Relaxed structures from a DFT study of these cases:
- HfCl4 adsorbed on a full inhibitor layer of butylphosphonic acid (bound by BuPO3H2 → PC4H10O3* + ½ H2; 4.8 per nm²) on bare Pt(111)
- the reaction [C4H9O3P]H* + HfCl4 → [C4H9O3P]HfCl3* + HCl at a full inhibitor layer of butylphosphonic acid (bound by BuPO3H2 → PC4H10O3* + ½ H2; 4.8 per nm²) on bare Pt(111)
- the reaction HfCl4 → HfCl3* + Cl* at a full inhibitor layer of butylphosphonic acid (bound by BuPO3H2 → PC4H10O3* + ½ H2; 4.8 per nm²) on bare Pt(111)
- HfCl4 adsorbed on a full inhibitor layer of butylphosphonic acid (bound by BuPO3H2 → PC4H10O3* + ½ H2; 4.8 per nm²), less one molecule per cell, on bare Pt(111)
- the reaction HfCl4 → HfCl3* + Cl* at a full inhibitor layer of butylphosphonic acid (bound by BuPO3H2 → PC4H10O3* + ½ H2; 4.8 per nm²), less one molecule per cell, on bare Pt(111)

They can include metastable forms and reference structures, such as a clean host or a free molecule. Learned potentials proposed many of the starting structures, and made any amorphous part.

A slab (C28H70O21P7Pt100), relaxed in r2SCAN+rVV10 with the first 50 atoms held:
226
Lattice="13.878 0 0 -6.939 12.0187 0 0 0 27.5" pbc="T T F"
Pt 0 1.602 6
Pt 2.776 1.602 6
Pt 5.551 1.602 6
Pt 8.327 1.602 6
Pt 11.102 1.602 6
Pt -1.388 4.006 6
Pt 1.388 4.006 6
Pt 4.163 4.006 6
Pt 6.939 4.006 6
Pt 9.715 4.006 6
Pt -2.776 6.41 6
Pt 0 6.41 6
Pt 2.776 6.41 6
Pt 5.551 6.41 6
Pt 8.327 6.41 6
Pt -4.163 8.814 6
Pt -1.388 8.814 6
Pt 1.388 8.814 6
Pt 4.163 8.814 6
Pt 6.939 8.814 6
Pt -5.551 11.217 6
Pt -2.776 11.217 6
Pt 0 11.217 6
Pt 2.776 11.217 6
Pt 5.551 11.217 6
Pt 1.388 0.801 8.266
Pt 4.163 0.801 8.266
Pt 6.939 0.801 8.266
Pt 9.715 0.801 8.266
Pt 12.49 0.801 8.266
Pt 0 3.205 8.266
Pt 2.776 3.205 8.266
Pt 5.551 3.205 8.266
Pt 8.327 3.205 8.266
Pt 11.102 3.205 8.266
Pt -1.388 5.609 8.266
Pt 1.388 5.609 8.266
Pt 4.163 5.609 8.266
Pt 6.939 5.609 8.266
Pt 9.715 5.609 8.266
Pt -2.776 8.012 8.266
Pt 0 8.012 8.266
Pt 2.776 8.012 8.266
Pt 5.551 8.012 8.266
Pt 8.327 8.012 8.266
Pt -4.163 10.416 8.266
Pt -1.388 10.416 8.266
Pt 1.388 10.416 8.266
Pt 4.163 10.416 8.266
Pt 6.939 10.416 8.266
Pt 0 0.026 10.537
Pt 8.321 0.017 10.537
Pt -1.381 2.395 10.526
Pt 1.377 2.387 10.526
Pt 4.177 2.4 10.523
Pt 9.703 2.394 10.531
Pt -2.781 4.822 10.512
Pt 0.011 4.808 10.483
Pt 2.807 4.784 10.531
Pt 5.552 4.784 10.525
Pt 8.321 4.811 10.495
Pt -4.152 7.212 10.531
Pt -1.404 7.212 10.522
Pt 1.391 7.222 10.516
Pt 4.168 7.208 10.494
Pt 6.94 7.232 10.522
Pt -2.777 9.632 10.526
Pt 0.013 9.611 10.533
Pt 2.754 9.611 10.528
Pt 5.56 9.618 10.529
Pt 8.308 9.618 10.524
Pt -4.149 12.007 10.532
Pt -1.394 12.004 10.527
Pt 4.158 12.012 10.498
Pt 6.967 2.385 10.551
Pt -1.408 4.02 12.736
Pt 0.007 6.397 12.749
Pt 2.772 1.615 12.761
Pt 5.579 1.593 12.775
Pt 11.099 1.611 12.775
Pt 1.395 4.016 12.756
Pt 6.955 4.007 12.784
Pt 9.713 4.002 12.768
Pt 2.784 6.401 12.758
Pt 5.546 6.398 12.764
Pt 8.307 6.407 12.762
Pt -4.182 8.832 12.764
Pt -1.396 8.816 12.767
Pt 4.139 8.805 12.758
Pt -5.577 11.232 12.775
Pt 0.012 11.222 12.786
Pt 2.78 11.211 12.78
Pt 5.531 11.237 12.776
Pt -2.789 6.427 12.944
Pt -0.01 1.633 13.002
Pt 4.189 3.982 12.978
Pt 1.365 8.803 12.976
Pt 6.915 8.827 12.955
Pt -2.778 11.232 12.962
Pt 8.343 1.601 13.051
C 4.348 3.781 15.028
C -2.773 6.336 15.004
C 1.321 8.579 15.032
C 6.833 8.743 15.016
C -2.745 11.266 15.024
C 8.599 1.493 15.114
C -0.044 1.82 15.067
H 9.264 3.554 15.146
H 9.471 0.843 15.245
H 4.153 2.725 15.244
H -1.545 3.353 15.238
H 0.1 3.973 15.185
H -2.943 5.28 15.233
H 1.562 7.523 15.204
H 7.027 7.691 15.247
H -0.845 8.566 15.173
H 4.689 8.64 15.155
H 2.739 0.793 15.342
H 5.394 3.992 15.273
H -1.755 6.596 15.314
H 9.071 6.916 15.3
H -2.544 10.235 15.329
H -4.879 11.196 15.305
H -1.881 11.875 15.306
H 13.193 1.005 15.421
H 0.982 1.625 15.383
H -3.679 8.255 15.419
H 2.139 9.201 15.406
H 7.677 9.341 15.376
H 7.72 0.944 15.466
H 2.38 4.543 15.47
H 5.338 10.245 15.464
C -0.52 3.161 15.59
H 3.665 5.729 15.632
C 5.525 9.177 15.637
C -3.816 7.196 15.68
C 0.027 8.962 15.72
H -0.075 10.051 15.707
C -4.016 11.779 15.662
C 8.802 2.822 15.832
C 3.415 4.675 15.81
H 7.834 3.259 16.108
H 10.722 2.42 16.712
C 9.729 2.727 17.059
C -0.51 3.243 17.12
H -2.067 4.732 17.057
C 5.477 8.879 17.14
C -3.821 7.033 17.204
H -0.498 7.451 17.186
H 3.404 8.286 17.242
C 0.011 8.419 17.166
C -3.943 11.699 17.189
C 3.487 4.376 17.312
H -0.478 5.406 17.28
H 7.963 7.521 17.326
H 5.814 7.852 17.319
H 9.951 5.972 17.45
H 3.627 10.008 17.398
H -1.069 2.406 17.541
H 0.518 3.15 17.492
H 3.165 3.346 17.502
H 9.836 3.724 17.495
H 1.04 8.241 17.492
H -3.427 10.778 17.475
H -5.943 10.906 17.463
H 3.621 0.487 17.581
C -1.121 4.573 17.577
H -2.869 7.362 17.635
O 1.589 10.813 17.579
O -0.739 11.931 17.638
H 1.076 0.622 17.704
H 9.179 0.735 17.683
H 6.54 0.815 17.689
H 4.52 4.455 17.665
H 1.576 5.32 17.701
H -4.86 8.883 17.655
C 4.061 9.045 17.678
H 6.169 9.534 17.679
C 8.896 7.807 17.819
H 2.946 6.38 17.912
H -1.683 9.583 17.926
C -5.314 11.708 17.864
C 9.26 1.734 18.119
C 2.604 5.352 18.078
C -0.648 9.348 18.187
P 0.293 10.88 18.287
H 8.267 2.013 18.497
H -0.663 8.887 19.178
O 11.755 1.632 19.294
P -1.498 4.749 19.345
P 3.951 8.975 19.467
P 10.291 1.536 19.598
O 10.904 4.73 19.585
P 8.622 7.557 19.579
P -5.148 11.44 19.636
H -1.241 2.674 19.846
H 9.494 5.591 19.789
O 8.596 6.017 19.833
O 2.471 8.652 19.837
O 0.395 11.321 19.793
P 2.505 5.162 19.857
O -0.886 6.08 19.86
O 4.796 7.707 19.933
H 5.802 7.867 19.969
O 7.318 8.2 19.966
O -3.974 10.59 19.967
O -0.739 3.57 20.072
H 0.091 6.136 20.098
H 2.183 7.735 20.115
O 4.438 10.236 20.083
H 1.317 11.559 20.059
O 9.864 0.174 20.232
O 1.908 0.906 20.17
H 1.037 3.588 20.199
O 2.015 3.723 20.203
H 7.264 9.943 20.198
O 7.368 10.927 20.204
H 3.612 11.399 20.171
O -4.018 8.09 20.35
H -3.929 9.102 20.278
H 10.162 3.474 20.434
O 3.955 5.161 20.433
H 4.372 6.052 20.365
O 1.627 6.255 20.399
O 9.802 2.581 20.663
H 2.344 0.987 21.027
